Simulation summary

MACE-MPA-0 (machine-learned potential) gives CoNi4RhSi6 (I4/mmm) (remark: doubtful: the cell and its end members may not have kept one structure) a formation energy referenced to the P4/mmm phases of CoNi2Si3 and RhNi2Si3 of 14.85 meV atom⁻¹.

r2SCAN meta-GGA gives MnNSiY (P4/nmm) a magnetic moment per atom of 0.41 μB/atom.

TM predicts that CeClTe (P4/nmm) has an electronic density of states near the Fermi level (within about 0.2 eV) of 1.778 states/eV per atom, a near-EF spin polarization of 99.27 % and a largest on-site spin moment of 0.973 μB.

HSE06 hybrid DFT gives CoI3 (R-3) a theoretical lowest direct bandgap of 1.812 eV.

DFT (PBEsol) predicts that Ni4Rh (I4/mmm) has an electronic density of states near the Fermi level (within about 0.2 eV) of 1.670 states/eV per atom, a near-EF spin polarization of -51.60 %, a G_VRH of 112.5 GPa, an aggregate Young's modulus Y (VRH) of 291.2 GPa, an elastic constant C11 of 400.2 GPa and an elastic constant C12 of 126.3 GPa.

r2SCAN meta-GGA gives the (100) GeSc2Te4 surface (I-4m2) (thickness t = 8.8 Å) a theoretical E_gap of 0.72 eV.

PET-MAD-S 1.6 (machine-learned potential) gives PdRhScY (Imm2) a B0 of 103 GPa.

DFT (PBEsol) gives Na2O4RbRe (I-4) a B0 of 40 GPa.

r2SCAN meta-GGA predicts that neutral V_Zn (next to 8 Au and 4 Zn) in Au2NbZn3 (P4/mmm) (24-atom simulation cell, with respect to the elemental phases) has a defect formation enthalpy ΔHf of 0.59 eV.

r2SCAN meta-GGA gives Sn_Si (site 3 of 8) in CGe7Si8 (Pm) (substitution level 1/16) an electronic density of states near the Fermi level (within about 0.4 eV) of 0.072 states/eV per atom.

DFT-LDA gives the (311) alpha-Li2O surface (thickness t = 5.5 Å) (remark: doubtful: it includes the strain energy of another functional's geometry) a surface energy per unit area of 1.64 J m⁻².

HSE12 predicts that the (001) La2Sb surface (Pnma) (thickness t = 10.5 Å) has an electronic density of states near the Fermi level (within about 0.2 eV) of 0.783 states/eV per atom.